First-principles data

crystal	system	method	remark	result
bare Cu(100)	ordered monolayer of the phosphonic acid C8H19O3P (R-PO(OH)2 → RPO3* + H2, R = octyl), 4.51 molecules per nm², 2 per cell	r2SCAN+rVV10 on rev-vdW-DF2 geometries	not checked against measurements	reaction energy per molecule (from the uncoated surface and the gas, negative if favourable) -2.01 eV; work function of the uncoated surface 4.65 eV
hydroxylated α-Al₂O₃(0001) (15.3 bridging OH/nm²)	ordered monolayer of the aminosilane C22H49NSi (O-H* + R-SiMe2(NMe2) → O-SiMe2R* + HNMe2, R = octadecyl), grafting density 3.41 molecules/nm², 2 per simulation cell	BEEF-vdW on rev-vdW-DF2 geometries	not checked against measurements	reaction energy per molecule (from the uncoated surface and the gas, negative if favourable) -0.03 eV